wurtzite InSb(11-20), InSb-terminated, with InSb beneath
functional: r²SCAN+rVV10
outer atoms move out from slab middle (In): -0.57 Å
outer atoms move out from slab middle (Sb): 0.26 Å

AsScSe(001) (space group #62), Sc-terminated, with Se beneath
functional: r2SCAN
outer atoms move out from slab middle (Sc): -0.49 Å

MnRu6Si5 (space group Cmmm), (001) surface, ending in half a plane of Si over 3 Ru
functional: r2SCAN
outer atoms move out from slab middle (Si): -0.33 Å

Sr2Mn2SnO8 (space group C2/m), (110) surface, ending in O over O and Sr
functional: r²SCAN+U
outer atoms move out from slab middle (O): -0.38 Å

HgRb<sub>6</sub>Se<sub>4</sub>(10-10) (space group #186), terminated by 2 Rb, with Se beneath
functional: r²SCAN+rVV10
outer atoms move out from slab middle (Rb): -0.07 Å

Bi<sub>6</sub>O<sub>12</sub>Zr(10-11) (space group #148), O-terminated, with BiO beneath
functional: r2SCAN
outer atoms move out from slab middle (O): -0.97 Å

RbVO<sub>2</sub>(SeO<sub>4</sub>)·3H<sub>2</sub>O(100) (space group #4), terminated by O (out of OSe), with H (out of OH), O (out of OH), O, Se (out of OSe) and H beneath
functional: r2SCAN
outer atoms move out from slab middle (O): 0.07 Å

GeO<sub>4</sub>Zr(101) (space group #141), Zr-terminated, with 2 O beneath
functional: r2SCAN
outer atoms move out from slab middle (Zr): -0.39 Å

Sr2NiScPO3 (space group P4/nmm), (100) surface, ending in Sr2NiScPO3 over Sr2NiScPO3
functional: r2SCAN
outer atoms move out from slab middle (Ni): -0.36 Å
outer atoms move out from slab middle (Sc): 0.05 Å
outer atoms move out from slab middle (P): 0.10 Å

RhGe (space group Pnma), (001) surface, ending in Ge over Rh
functional: r2SCAN
outer atoms move out from slab middle (Ge): -0.22 Å

AuS<sub>5</sub>Y<sub>6</sub>(10-1) (space group #12), AuS5Y6-terminated, with AuS5Y6 beneath
functional: r2SCAN
outer atoms move out from slab middle (Y): -0.14 Å
outer atoms move out from slab middle (S): 0.10 Å
outer atoms move out from slab middle (Au): 0.11 Å

Cs<sub>2</sub>F<sub>6</sub>KV(01-12) (space group #166), terminated by half a plane of Cs, with F beneath
functional: r²SCAN+U
outer atoms move out from slab middle (Cs): -0.30 Å

GaNi<sub>2</sub>Tm<sub>6</sub>(101) (space group #71), terminated by half a plane of Ga, with TmNi beneath
functional: r2SCAN
outer atoms move out from slab middle (Ga): -0.47 Å

O<sub>5</sub>Sn<sub>2</sub>Zn(100) (space group #63), O5Sn2Zn-terminated, with O5Sn2Zn beneath
functional: r2SCAN
outer atoms move out from slab middle (Sn): -0.06 Å
outer atoms move out from slab middle (Zn): -0.16 Å

Al<sub>6</sub>Tc(001) (space group #63), terminated by half a plane of Al, with Al beneath
functional: r2SCAN
outer atoms move out from slab middle (Al): -0.25 Å

BaAl2Se4 (space group P4/nbm), (310) surface, ending in 0.5 Se (out of 2 Se) over half a plane of Ba, 0.5 Se (out of 2 Se), half a plane of Al, 1.5 Se (out of 2 Se), half a plane of Ba, 1.5 Se (out of 2 Se) and 2 Al
functional: r²SCAN+rVV10
outer atoms move out from slab middle (Se): 0.03 Å

tetragonal Ge<sub>3</sub>Nb<sub>5</sub>(101), Nb-terminated, with Ge beneath
functional: r2SCAN
outer atoms move out from slab middle (Nb): -0.39 Å

B<sub>2</sub>O<sub>6</sub>Sr<sub>3</sub>(01-12) (space group #167), O-terminated, with Sr beneath
functional: r2SCAN
outer atoms move out from slab middle (O): -0.10 Å

As<sub>3</sub>MnS<sub>6</sub>Tl(10-10) (space group #159), terminated by half a plane of S, with S, As, Tl, As, S, 2 S, As, S, 2 Mn, S, As, 2 S, S, As, Tl, As, S, 2 S and S beneath
functional: r2SCAN
outer atoms move out from slab middle (S): 0.07 Å

OSZn<sub>2</sub>(101) (space group #122), terminated by half a plane of Zn, with S beneath
functional: r2SCAN
outer atoms move out from slab middle (Zn): -0.54 Å

KAl<sub>2</sub>(PO<sub>4</sub>)<sub>2</sub>(OH)·4H<sub>2</sub>O(100) (space group #32), H-terminated, with O beneath
functional: r²SCAN+rVV10
outer atoms move out from slab middle (H): 0.23 Å

CuS<sub>2</sub>Y(001) (space group #19), S-terminated, with YCu beneath
functional: r2SCAN
outer atoms move out from slab middle (S): 0.02 Å

GeNZr<sub>3</sub>(130) (space group #63), Ge-terminated, with Zr beneath
functional: r2SCAN
outer atoms move out from slab middle (Ge): 0.12 Å

Li<sub>3</sub>NbO<sub>4</sub>(10-1) (space group #13), Li<sub>3</sub>NbO<sub>4</sub>-terminated, with Li<sub>3</sub>NbO<sub>4</sub> beneath
functional: r2SCAN
outer atoms move out from slab middle (Nb): -0.06 Å